First-principles data

Compound & Symmetry & Case & Method & Remark & Result \\
\hline
AgIrS$_{2}$O$_{8}$ & C2/m & carbon on the oxygen site, on the 8j site with fractional coordinates 0.02, 0.26, 0.29 & r2SCAN with HSE06 band edges & - & (0/1+) donor level above the valence band 0.77 eV; (0/1+) donor level below the conduction band 2.85 eV; (1-/0) acceptor level above the valence band 2.26 eV; (1-/0) acceptor level below the conduction band 1.36 eV \\
Zn$_{3}$Mg$_{2}$SeS$_{4}$ & I$\bar{4}$m2 & sulfur-on-selenium antisite, at the allowed chemical potentials that minimize its formation energy & r2SCAN with HSE06 band edges & Its formation energy is below zero at every Fermi level, so either the crystal takes up this defect in bulk, or a competing phase that would limit it isn't listed & E$_{form}$ at the VBM (q = 0) -0.19 eV \\
mullite-type Al$_{4}$Bi$_{2}$O$_{9}$ & - & magnesium on the aluminum site, on the 4e position, fractional coordinates 0, 0, 0.26 & r2SCAN with HSE06 band edges & further charges may be stable & (1-/0) acceptor level above the valence band 1.16 eV; (1-/0) acceptor level below the conduction band 2.94 eV \\
MnP-type IrSi & Pnma & (001) surface, ending in Si over Ir & r²SCAN & - & specific surface energy 2.35 J m⁻² \\
HoAl$_{3}$B$_{4}$O$_{12}$ & R32 & zirconium on the holmium site & r2SCAN with HSE06 band edges & - & zero-phonon line for hole capture in charge state 0 4.72 eV; Franck-Condon shift d$_{FC}$ for capture of a hole by a center of charge 0 1.07 eV; average phonon energy for hole capture in charge state 0 87 meV; lower bound on the Huang–Rhys factor S for hole capture in charge state 0 12.3; classical barrier for nonradiative hole capture in charge state 0 3.12 eV; luminescence band maximum for radiative capture of a hole by the defect with charge 0 3.65 eV \\
Hg$_{3}$TeS$_{2}$ & Cc & tellurium vacancy defect, at the allowed chemical potentials that minimize its formation energy & r2SCAN+rVV10 with HSE06 band edges & further charges may be stable & E$_{form}$ at the VBM (q = +2) 0.08 eV; E$_{form}$ at the VBM (q = +1) 0.19 eV; E$_{form}$ at the VBM (q = 0) 0.31 eV \\
CdGa4As4Se & R3m & Li on Cd's site & r2SCAN with HSE06 band edges & - & (1-/0) acceptor level above the valence band 0.04 eV; (1-/0) acceptor level below the conduction band 1.07 eV \\
Pb4ZrTi3O12 & I4mm & (110) surface, ending in half a plane of O over Pb, from the bulk band edges & HSE06 & - & ionisation energy 5.82 eV \\